GGA-PBEsol gives Ti2N2O [Cc] a bulk modulus of 232 GPa.